Computed values

[DFT-r2SCAN] Zr3Ni4Ge2Si2 (space group Immm): density of states N(E) averaged over approximately E_F ± 0.4 eV = 0.377 states/eV per atom, Voigt–Reuss–Hill shear modulus = 109.9 GPa, Hill-averaged Young's modulus = 272.0 GPa, polycrystalline Poisson's ratio ν (Hill average) = 0.237, longitudinal wave speed c_L in a polycrystal = 6.576 km/s, aggregate shear-wave velocity V_S = 3.860 km/s